First-principles data

At the r²SCAN level, an O atom (bonded to 4 Zn; 2.85 Å from the defect) at an O vacancy (charge 0; the missing O was bonded to 2 In and 2 Zn; nearest metals Zn at 1.7 Å, In at 1.9 Å, In at 2.1 Å, Zn at 2.6 Å and Zn at 3.2 Å) in amorphous phase of InGaZnO4 (270 K/ps quench) (remark: such values missed their lab check; a learned potential made the glass) shows a ¹⁷O NMR quadrupolar coupling parameter C_Q of 3.22 MHz and a η_Q of 0.63.